{"compound": "monoclinic ZrO2", "space_group": "P21/c", "system": "Si on Zr's site next to Si on Zr's site, charge +1, spin 1/2, about C1 symmetry, nucleus: O with 1 O at 2.13 Å and 3 Zr at 2.16 to 2.21 Å, with the most spin", "method": "DFT-HSE06", "isotropic ¹⁷O hyperfine coupling a [MHz]": -79.6, "axial ¹⁷O hyperfine coupling b (A∥ = a + 2b) [MHz]": -96.0, "quadrupole coupling eQVzz/h of ¹⁷O [MHz]": -8.76, "field-gradient asymmetry η": 0.10, "net spin on the atom (in its Voronoi cell) [electrons]": 0.599, "net s spin on the atom (in its PAW sphere) [electrons]": 0.014}
{"compound": "monoclinic HfO2", "space_group": "P2_1/c", "system": "Al-S pair (Al_Hf–S_O), charge 0, spin 1/2, on the O site with 3 Hf at a mean 2.08 Å, about C1 symmetry, nucleus: O with 3 Hf at 2.05 to 2.14 Å, 2.67 Å from the atom with the most spin", "method": "DD-PBE0 on HSE06 geometries", "remark": "this charge is never the stable one", "isotropic ¹⁷O hyperfine coupling a [MHz]": -9.23, "axial ¹⁷O hyperfine coupling b (A∥ = a + 2b) [MHz]": -7.27, "quadrupole coupling eQVzz/h of ¹⁷O [MHz]": 2.20, "net spin on the atom (in its Voronoi cell) [electrons]": 0.044}
{"compound": "monoclinic Ga2O3", "system": "Zn-vacancy pair (Zn_Ga–V_O), charge 0, spin 1/2, on the O site with 3 Ga at a mean 1.91 Å and the Ga site with 6 O at a mean 2.00 Å, about C1 symmetry, nucleus: O with 3 Ga at 1.88 to 2.03 Å and 1 Zn at 2.16 Å, 4.27 Å from the atom with the most spin", "method": "r2SCAN on HSE06 geometries", "remark": "this charge is never the stable one; in a test radical the isotropic part was over 25% off the all-electron value", "isotropic ¹⁷O hyperfine coupling a [MHz]": -19.2, "axial ¹⁷O hyperfine coupling b (A∥ = a + 2b) [MHz]": -1.99}
{"compound": "α-Al2O3", "space_group": "R-3c", "system": "C-Zr pair (C_Al–Zr_Al), charge +1, spin 1/2, about C3 symmetry, nucleus: O with 1 C at 1.39 Å and 3 Al at 1.96 to 2.21 Å, 1.39 Å from the atom with the most spin, mean of 3 alike", "method": "DFT-HSE06", "remark": "this charge is never the stable one", "isotropic ¹⁷O hyperfine coupling a [MHz]": -36.0, "axial ¹⁷O hyperfine coupling b (A∥ = a + 2b) [MHz]": -12.7, "quadrupole coupling eQVzz/h of ¹⁷O [MHz]": -9.25, "field-gradient asymmetry η": 0.23, "net spin on the atom (in its Voronoi cell) [electrons]": 0.065, "net s spin on the atom (in its PAW sphere) [electrons]": 0.004}
{"compound": "HfZrO4", "space_group": "Pc", "system": "Al on Hf's site next to W on Hf's site, polar orthorhombic phase, Hf and Zr in alternate (001) planes, charge -1, spin 1, about C1 symmetry, nucleus: O with 1 W at 1.98 Å and 2 Zr at 2.03 to 2.12 Å, 1.98 Å from the atom with the most spin", "method": "DFT-HSE06", "isotropic ¹⁷O hyperfine coupling a [MHz]": 1.40, "axial ¹⁷O hyperfine coupling b (A∥ = a + 2b) [MHz]": -2.79, "quadrupole coupling eQVzz/h of ¹⁷O [MHz]": -2.46, "field-gradient asymmetry η": 0.51, "net spin on the atom (in its Voronoi cell) [electrons]": 0.070, "net p spin on the atom (in its PAW sphere) [electrons]": 0.019}
{"compound": "alpha-quartz SiO2", "system": "Zr-Li pair (Zr_Si–Li_i), charge 0, spin 1/2, about C2 symmetry, nucleus: O with 1 Si at 1.59 Å and 1 Zr at 1.95 Å, 1.95 Å from the atom with the most spin, mean of 2 alike", "method": "DFT-HSE06", "isotropic ¹⁷O hyperfine coupling a [MHz]": 4.95, "axial ¹⁷O hyperfine coupling b (A∥ = a + 2b) [MHz]": -1.41, "quadrupole coupling eQVzz/h of ¹⁷O [MHz]": -2.48, "field-gradient asymmetry η": 0.05, "net spin on the atom (in its Voronoi cell) [electrons]": 0.031, "net s spin on the atom (in its PAW sphere) [electrons]": -0.001}
{"compound": "cubic Y2O3", "system": "Ca-Ca pair (Ca_Y–Ca_Y), charge -1, spin 1/2, on the Y site with 6 O at a mean 2.28 Å and the Y site with 6 O at a mean 2.28 Å, about C1 symmetry, nucleus: O with 3 Y at 2.25 to 2.28 Å and 1 Ca at 2.31 Å, 2.93 Å from the atom with the most spin", "method": "DFT-HSE06", "remark": "this charge is never the stable one", "isotropic ¹⁷O hyperfine coupling a [MHz]": -7.18, "axial ¹⁷O hyperfine coupling b (A∥ = a + 2b) [MHz]": -8.51, "quadrupole coupling eQVzz/h of ¹⁷O [MHz]": -0.74, "field-gradient asymmetry η": 0.82, "net spin on the atom (in its Voronoi cell) [electrons]": 0.048, "net s spin on the atom (in its PAW sphere) [electrons]": 0.001}